HfTi5C3N3 [Cm], +2.4% biaxial strain in the (100) plane by PET-MAD-S 1.6 (machine-learned potential) → energy relative to the unstrained cell 20.72 meV/atom, mean in-plane stress, positive in tension 12.73 GPa
Ba2CdHgSe4 [#31] by PBEsol → volume 29.7 Å³ per atom
Cu2InGaO4 [#164] by PBE → calculated band gap 0.46 eV
Sc3In2GaN6 [P3m1] by revTPSS → calculated smallest direct gap 1.188 eV
Pb2NbZrO6 [P4/mmm] by SevenNet-l3i5 (machine-learned potential) → bulk modulus 152 GPa
Cs4BiTaCl12 [#164] by MACE-MPA-0 (machine-learned potential) → energy of formation -1.75 eV per atom
LiAlVP3 [#40] by PBE → density of states within about 0.4 eV of the Fermi level 0.387 states/eV per atom
SrPbPI [#160] by optB88-vdW → calculated smallest direct gap 1.601 eV
L10 NiFe [#123] by SCAN (remark: doubtful: it includes the strain energy of another functional's geometry) → energy of formation -0.15 eV per atom
Pb2TiRuO6 [#225] by PBE → net moment 0.20 μB per atom
TiNbO4 [#119] by r2SCAN → net moment 0.13 μB per atom
Bi2Sb2Se3Te3 [#6], -1% biaxial strain in the (001) plane by PBE+D3(BJ) → longest distance from Bi to its first shell of neighbours 3.150 Å, strain normal to the (001) plane 1.129 %
TaNbV2O10 [#6] by WC → mean electron mass 1.26 electron masses
RuCo5 [#164], -3.6% biaxial strain in the (0001) plane by LDA → calculated band gap 0.00 eV
galena (PbS) [Fm-3m] by HSE06@PBE → calculated smallest direct gap 0.625 eV [experiment: smallest direct gap 0.41 eV (rocksalt, 300 K, direct)]
Pb3HfTi2O9 [#65] by PBEsol → volume 12.7 Å³ per atom